## SrCu4Sn2 (space group I4/mcm), (101) surface, 5.6 Å film
rev-vdW-DF2 results
workfunction: 3.86 eV

## tetragonal Ta2NbO6(001) slab (space group P42/mnm, #136), 13.0 Å film
GGA-PBEsol results
workfunction: 3.48 eV

## MgAg2Cu, (100) film, about 10 Å thick ({110} on the underlying tetragonal axes)
HSE results
remark: doubtful: the k-mesh, or the interpolation on it, may be too coarse
workfunction: 3.93 eV

## Ta6WC7 (space group C2/m), (100) surface, 9.8 Å film
WC results
workfunction: 3.64 eV

## MgPd2Cu, (110) film, about 11 Å thick, with Al for the outermost Cu
GGA-PBEsol results
workfunction: 4.38 eV

## RhCo5Ni2 (space group Pmmn), (100) surface, 4.0 Å film
HSE results
workfunction: 4.43 eV

## cubic Sc6Ga2N(111) slab (space group Fm-3m, #225), 10.0 Å film
r²SCAN results
remark: doubtful: the smearing may have much effect on the result
workfunction: 3.81 eV

## SrMgPd, (100) slab, about 8 Å thick, with Au for the outermost Pd
r²SCAN results
workfunction: 3.61 eV

## Bi2Se2Te, substitutional iodine impurity at the selenium site (6-fold site) in a sheet, 1 in 14
HSE results
remark: doubtful: the k-mesh, or the interpolation on it, may be too coarse
workfunction: 4.66 eV

## orthorhombic platinum digermanide (PtGe2) (space group Pnnm, #58), (110) slab, 8.5 Å film
GGA-PBEsol results
workfunction: 4.25 eV

## rhombohedral TaNi3(0001) slab (space group R-3m, #166), 19.2 Å film
r2SCAN+rVV10 results
workfunction: 5.13 eV

## tetragonal Hf2Ti4In2C(101) slab (space group I4/mmm, #139), 19.6 Å film
GGA-PBEsol results
workfunction: 4.34 eV

## hexagonal La2Pd3Zn6(10-10) slab (space group P-62m, #189), 19.8 Å film
r²SCAN results
workfunction: 3.52 eV

## orthorhombic Ir5Pt(010) slab (space group Cmmm, #65), 5.8 Å film
GGA-PBEsol results
workfunction: 5.63 eV

## orthorhombic CaPtGa2(001) slab (space group Cmcm, #63), 13.8 Å film
r2SCAN+SOC results
workfunction: 4.19 eV

## tetragonal MgZrZn2(110) slab (space group P4/mmm, #123), 8.7 Å film
HSE results
workfunction: 3.82 eV